Mg2Cd2SeS3 in P1 | WC | formation energy: -0.94 eV per atom
SiGeS4 in P2_1 | rVV10 | formation energy: -0.58 eV per atom
TiAgZnGa in P4mm | hybrid DFT (HSE06) | formation energy: -0.21 eV per atom
VAgGa in P4/nmm | DFT (LDA) | formation energy: -0.15 eV per atom
HfRhPdCu in Pmmm | PET-OMAD-S (machine-learned potential) | formation energy: -0.70 eV per atom
Fe5Ge in Cmmm | TM (remark: doubtful: it includes the strain energy of another functional's geometry) | formation energy: -0.09 eV per atom
ScTiB4 in P6/mmm | DFT-PBEsol | formation energy: -1.01 eV per atom
CdIn4P4Se in R3m | r2SCAN+D3(BJ)-ATM | formation energy: -0.43 eV per atom
NbNi4 in I4/m | DFT (LDA) | formation energy: -0.23 eV per atom
NbV2C in Cmcm | DFT (r2SCAN) | formation energy: -0.45 eV per atom
HfZrSnS6 in P312 | rVV10 | formation energy: -1.24 eV per atom
Rb2Li2Cd2Se3S in C2 | PBEsol+D3 (remark: doubtful: it includes the strain energy of another functional's geometry) | formation energy: -1.08 eV per atom
MgZn3SeTe2S in Pm | DFT-PBEsol | formation energy: -0.61 eV per atom
Li2BaSrP2 in Imm2 | MS2 (remark: doubtful: it includes the strain energy of another functional's geometry) | formation energy: -1.05 eV per atom
Mg3Hg5S5Te3 in P3m1 | DFT (r2SCAN) | formation energy: -0.63 eV per atom
Ti2VNi in P4/mmm | DFT (r2SCAN) | formation energy: -0.19 eV per atom